A neutral As_i center in CuPt-ordered Ga2PAs (28-atom cell) was studied in PBE, where its net μ_spin per cell equals 1 μ_B and its largest local spin magnetic moment μ_spin equals 0.204 μ_B.
Within LDA, MgCdZn2O4 (space group Pm, No. 6) is found to have an a-axis length of 5.292 Å, a unit-cell edge length b of 3.272 Å and a c lattice constant of 11.49 Å.
A sheet of Hg2GeO4 (space group Fddd) (2 layers) was studied in PBE+D3(BJ), where its CBM depth below vacuum equals 4.34 eV.
Within GW (G0W0@PBEsol), Sr2ZrTiO6 (space group P4mm, No. 99) is found to have a computed bandgap of 4.40 eV.